{"formula": "Si2TeS", "sg": "No. 4", "xc": "r2SCAN+rVV10", "B0 [GPa]": 27}